First-principles data

## Rb5TlC2O6F2 [Pm]
HSE06 hybrid DFT results
remark: doubtful: the cell and its end members may not have kept one structure
energy of mixing from Tl3CO3F and Rb3CO3F in the P63/m structure: -6.621 meV/atom